{"compound": "Ca₄MgTe₅", "space_group": "Immm", "method": "DFT (PBEsol)", "V/N [Å³ per atom]": 30.1}
{"compound": "RbLiTe", "space_group": "P4/nmm", "method": "DFT (PBEsol)", "elastic constant C33 [GPa]": 29.67, "elastic constant C44 [GPa]": 8.75, "VRH Poisson's ratio": 0.258, "vL (polycrystal) [km/s]": 2.995, "polycrystalline transverse sound velocity [km/s]": 1.710, "Debye temperature from elastic constants [K]": 179.4}
{"compound": "AgCu₂PS₄", "space_group": "Pmn2₁", "system": "biaxial ε∥ = -1.6%, (001) plane", "method": "DFT (PBEsol)", "static relative permittivity": 10.7}
{"compound": "SrZn₂InSi", "space_group": "I4mm", "method": "HSE12s", "electronic density of states near the Fermi level (within about 0.2 eV) [states/eV per atom]": 0.188}
{"compound": "BaSrZrS₄", "space_group": "P2₁/m", "method": "r2SCAN meta-GGA", "V/N [Å³ per atom]": 29.6}
{"compound": "YNiAuZn", "space_group": "R3m", "method": "HISS", "V/N [Å³ per atom]": 18.4}
{"compound": "ZnPbSn₂P₃Sb", "space_group": "P1", "system": "biaxial ε∥ = +1%, (100) plane", "method": "HSE06 hybrid DFT", "V/N [Å³ per atom]": 27.6}
{"compound": "NaMoTl2F6", "space_group": "Fm-3m", "system": "+2% biaxial strain in the (111) plane", "method": "EV93", "magnetic moment per atom [μB per atom]": 0.30}
{"compound": "ordered Ba₀.₅Ca₀.₅N₂", "space_group": "C2", "system": "biaxial ε∥ = -3%, (001) plane", "method": "HSE06 hybrid DFT", "V/N [Å³ per atom]": 15.2}
{"compound": "CaS₃", "space_group": "Aea2", "system": "biaxial ε∥ = -1.5%, (001) plane", "method": "DFT (PBEsol)", "remark": "doubtful: two programs disagree under PBEsol", "lowest optical phonon frequency at Γ (imaginary shown as negative) [cm-1]": 16.13}
{"compound": "In2GaTe3", "space_group": "P-3m1", "system": "+2% biaxial strain in the (0001) plane", "method": "DFT (PBEsol)", "out-of-plane (c-axis) ρλ product [10⁻¹⁶ Ω m²]": 15.81, "average in-plane stress (tensile positive) [GPa]": 0.898}
{"compound": "AgCu₂I₄", "space_group": "P-42m", "system": "+2.4% biaxial strain parallel to (001), zero out-of-plane strain", "method": "r2SCAN+SOC", "electronic density of states near the Fermi level (within about 0.2 eV) [states/eV per atom]": 0.724}
{"compound": "Au₄Cu", "space_group": "I4/mmm", "method": "r2SCAN meta-GGA", "ΔEf [eV/atom]": -0.03}
{"compound": "MnNiO₂", "space_group": "Cmmm", "system": "at a pressure of 8 GPa", "method": "HSE06 hybrid DFT", "magnetic moment per atom [μB per atom]": 1.25}
{"compound": "YPt₃Ga₄", "space_group": "P4/mmm", "method": "PET-OMat-S (machine-learned potential)", "V/N [Å³ per atom]": 18.7}
{"compound": "HfSnS2Se2", "space_group": "Pm", "method": "DFT-LDA", "remark": "doubtful: it includes the strain energy of another functional's geometry", "ΔEf [eV/atom]": -0.90}
{"compound": "MoSi2-type Ti₂Pd", "system": "-2.25% axial strain along [100] at fixed cross-section", "method": "HSE06 hybrid DFT", "lowest optical phonon frequency at Γ (imaginary shown as negative) [cm-1]": 156.8}
{"compound": "Cu₂PdZn₄", "space_group": "I4/mmm", "system": "using the Ir₂PdZn₄ cell parameters", "method": "WC+SOC", "calculated E_gap [eV]": 0.00}
{"compound": "RbIrTe₂", "space_group": "P6₃/mmc", "method": "vdW-DF3-opt2", "V/N [Å³ per atom]": 29.4}
{"compound": "SrHfCuAs₂", "space_group": "I-4m2", "method": "PET-OMat-S (machine-learned potential)", "K0 [GPa]": 58}
{"compound": "SnCl₃Br", "space_group": "Pmn2₁", "system": "at a pressure of 1.5 GPa", "method": "r2SCAN+D3(BJ)", "V/N [Å³ per atom]": 28.7}
{"compound": "Nb2VMo", "space_group": "P4/mmm", "method": "DFT (PBEsol)", "electron-phonon resistivity at 300 K [μΩ·cm]": 14.2}
{"compound": "δ′-Ti₂N", "method": "DFT (PBEsol)", "lowest optical phonon frequency at Γ (imaginary shown as negative) [cm-1]": 220.9}
{"compound": "HfZrSe3Te", "space_group": "P3m1", "system": "+2% biaxial strain in the (0001) plane", "method": "rev-vdW-DF2", "lowest optical phonon frequency at Γ (imaginary shown as negative) [cm-1]": 27.48}